DFT results

According to DD-PBE0 on HSE06 geometries, Sn on In's site next to a vacancy of Zn in InGaZnO4 in P2/m (Ga and Zn ordered in rows, charge 0, spin 1/2, on the In site with 6 O at a mean 2.19 Å, about C1 symmetry) (remark: this charge is never the stable one) has a net spin on all the Ga atoms of -0.01 electrons, a net spin on all the In atoms of 0.00 electrons, a net spin on all the O atoms of 1.01 electrons, a net spin on all the Sn atoms of 0.00 electrons and a net spin on all the Zn atoms of 0.01 electrons.
According to DD-PBE0 on HSE06 geometries, a P-on-N substitution neighboring a H interstitial in alpha-gallium(III) nitride (spin-1/2 center with charge 0, near-Cs symmetry) (remark: this charge is never the stable one) has a net spin on all the Ga atoms of 0.26 electrons, a net spin on all the H atoms of 0.35 electrons, a net spin on all the N atoms of 0.23 electrons and a net spin on all the P atoms of 0.16 electrons.